DFT results

According to r²SCAN+rVV10, a slab model of the tetragonal Hf0.5Zr0.5O2 (110) surface (P42/nmc, free-standing, 8 cation layers) (indexed on a 3.6 × 3.6 × 5.2 Å cell, Hf and Zr in alternate planes, bare) (remark: not checked against measurements; it may have no barrier to the lower form; only metastable; the k-mesh can miss a band edge) has an ionisation energy I (mean of top and bottom faces) of 7.41 eV, an electron affinity E_vac − EC (avg. of both sides) of 3.42 eV and a computed bandgap energy (counting any surface states) of 3.98 eV.
According to r²SCAN+rVV10, a free-standing (100) film of 6 cation layers cut from polar orthorhombic (Pca21) HfO2 (polar axis c, with 1 × (O added as a peroxide) on each face per 25 Å² cell) (remark: the same calculation in HSE06 missed its lab check; the k-mesh can miss a band edge) has an IP (bulk VBM, average of both sides) of 7.81 eV.
At the r²SCAN+rVV10 level, an unsupported 8-cation-layer ZrO2 (101) slab cleaved from the monoclinic P21/c phase (bare) (remark: the same calculation in HSE06 missed its lab check; the k-mesh can miss a band edge) shows an IP (bulk VBM, average of both sides) of 6.20 eV.